First-principles data

r²SCAN gives an O atom (bonded to 1 In and 2 Zn; 3.47 Å from the defect) at an O vacancy holding one H (charge +1; as H on metal; the missing O was bonded to 1 In, 1 Ga and 2 Zn; nearest metals Ga at 1.9 Å, Zn at 2.4 Å, Zn at 2.5 Å, In at 2.8 Å and Ga at 3.3 Å) in melt-quenched amorphous InGaZnO₄ (quench rate 270 K/ps) (remark: not checked against measurements; a learned potential made the glass; without the cell's charged background, about 0.2 eV higher per unit of positive charge; with the core hole its sign may differ) an O 1s binding energy shift without final-state effects, relative to the O average in the defect-free film of 0.03 eV and an O 1s binding energy shift in the initial-state approximation, relative to the same atom without the defect of 0.23 eV.